r2SCAN-D4//PBE0-D3(BJ) run on gas-phase reaction As(iPr)3 → AsH(iPr)2 + propene (remark: not checked against measurements) finished: single-step enthalpy barrier at 298 K = 232.2 kJ/mol
PBE0-D3(BJ)//ωB97X-D3(BJ) run on gas-phase conversion of Al(CH3)2F to Al(CH3)F2 via protonolysis by HF with release of CH4 (remark: the same calculation in ωB97M-V missed its lab check on activation energies) finished: ΔH‡(298 K) relative to separated reactants on the singlet surface = -29.9 kJ/mol
ωB97M-V//ωB97X-D3(BJ) run on gas-phase conversion of Ta(CH3O)2(OH)3 to Ta(CH3O)(OH)4 via protonolysis by H2O with release of CH3OH (remark: this method missed its lab check on activation energies; the saddle lies below the separated products) finished: ΔH‡(298 K) relative to separated reactants on the singlet surface = -11.5 kJ/mol
ωB97M-V//ωB97X-D3(BJ) run on Ta(CH3O)5 + CH3 → Ta(CH3O)4(HCHO) + CH4 (abstraction, gas phase) (remark: this method missed its lab check on activation energies) finished: activation enthalpy at 298 K relative to the separated reactants on the doublet surface = 38.3 kJ/mol